RhRu₄(10-11) surface in P-3m1, 9.3 Å film by MACE-MPA-0 (machine-learned potential) → surface energy γ 2.9 J m-2
SnPd₅(10-10) surface in R32, 4.2 Å film by r²SCAN → surface energy γ 1.6 J m-2
CsHgFCl2 in P21/m, (010) surface, 11.2 Å film by r²SCAN → surface energy γ 0.2 J m-2
Ni₂K₃F₇ in I4/mmm by AM05 (remark: not the ground state) → max. atomic spin moment ms 1.686 Bohr magnetons
Cr₂GaKO₈ in C2/m, neutral native potassium interstitial (Kᵢ), 36-atom cell by BLYP → total magnetization of the cell 1 Bohr magnetons, max. atomic spin moment ms 0.247 Bohr magnetons
Zn₂Rh₂Y(100) surface in P4/mbm, 18.0 Å film by GGA-PBEsol → surface energy γ 1.9 J m-2
beta-GaS, substitutional vanadium impurity at the sulfur site, 1 in 16 by r²SCAN (remark: doubtful: the moment doesn't fit the electron count, so bands are partly filled on this k-mesh) → total magnetization of the cell 4.625 Bohr magnetons, max. atomic spin moment ms 3.183 Bohr magnetons
Ru3PdAl4 in Pmmm by r2SCAN+D3(BJ) → DOS within ~0.4 eV of EF 0.459 states/eV per atom
Cs₄Sb₂O₅ in Cm by GGA-PBEsol (remark: doubtful) → direction-averaged hole mass mh (harmonic mean) 2.042 mₑ
NiCoZr₄ in I422, neutral cobalt antisite on the nickel site (Co_Ni), 24-atom cell, from the pure elements by r²SCAN → E_f 0.4 eV
PdZrSb(001) surface in Pnma, 7.9 Å film by HSE → DOS within ~0.2 eV of EF 0.529 states/eV per atom
ZnHgS₂, (100)-oriented slab, about 10 Å thick (on the ordered crystal's own axes) by HISS+SOC → EA 4.1 eV
Mo₄W₅(100) surface in I4/mmm, 14.1 Å film by HSEsol (remark: doubtful: it includes the strain energy of another functional's geometry) → surface energy γ 4.6 J m-2
ZnHg₂S₃ in Cmc2₁ by rMS-RPBEl → effective mass of electrons 0.07 mₑ
Cr9LiSi17 in C2 by DFT-LDA (remark: doubtful) → max. atomic spin moment ms 0.002 Bohr magnetons
SrBiNO5 in P1, Sb substituting for Bi, 1 in 4 by HSE → calculated widest gap in the density of states around EF 3.234 eV, calculated ε(lowest unoccupied) − ε(highest occupied) 3.234 eV
Na2MgZrSe4 in P2/m by r²SCAN → a-axis length 6.815 Å, b 3.931 Å, unit-cell edge length c 7.220 Å
L12 TaCo3 in Pm-3m, Sb substituting for Ta, 12.5% Sb by r²SCAN → DOS within ~0.4 eV of EF 0.843 states/eV per atom
Zn₄Pd₂Ba₃(001) surface in C2/m, 8.8 Å film by MVS → workfunction 2.7 eV
NiCoCuS₄ in Imma by GGA-PBEsol → DOS within ~0.4 eV of EF 0.449 states/eV per atom
famatinite (Cu₃SbS₄), substitutional lithium impurity at the antimony site (Li_Sb), 1 in 4 by GGA-PBEsol → DOS within ~0.4 eV of EF 0.499 states/eV per atom
chalcopyrite AlAgTe₂, substitutional platinum impurity at the silver site (Pt_Ag), 1 in 8 by GGA-PBEsol (remark: doubtful: the moment doesn't fit the electron count, so bands are partly filled on this k-mesh) → total magnetization of the cell 0.766 Bohr magnetons, max. atomic spin moment ms 0.265 Bohr magnetons
Cd₅Se₃Te₂ in I-4m2, neutral selenium vacancy (V_Se) (site 2 of 2), 30-atom cell, from the pure elements by DFT-LDA (remark: doubtful: it includes the strain energy of another functional's geometry) → E_f 3.0 eV
ZnMgTe₂(100) surface in Pnma, 11.2 Å film by PET-OMat-S (machine-learned potential) → surface energy γ 0.2 J m-2
Au₂InSb(110) surface in P4/mmm, 11.2 Å film by r²SCAN (remark: doubtful) → workfunction 4.4 eV
Hf₄C₂AsS in P-6m2 by GGA-PBEsol → DOS within ~0.4 eV of EF 0.352 states/eV per atom
Mn₃VTe₈ in R-3m, two-dimensional crystal, 1 layer by r²SCAN → workfunction 4.9 eV
SnZrMg, (001)-oriented slab, about 8 Å thick (on the ordered crystal's own axes), with Pb for the outermost Sn by r²SCAN → workfunction 4.1 eV
ZnTl₂F₄(100) surface in I4/mmm, 6.2 Å film by EV93 → EA 2.5 eV
NdH₃O₃ in P6₃/m by GGA-PBEsol → a-axis length 6.366 Å, unit-cell edge length c 3.662 Å [experimental value: a = 6.42 Å (hexagonal)]
Al₃B₃P₄As₂ in Cm, substitutional nickel impurity at the aluminum site (Ni_Al) (site 1 of 3), 1 in 6 by r²SCAN → ΔE_sub 0.7 eV
Al₈N₇P in Cm, neutral nitrogen vacancy (V_N) (site 6 of 7), 32-atom cell by r²SCAN → mean outward NN displacement Δr around the defect 0.040 Å, displacement d_max of the most displaced host atom 0.237 Å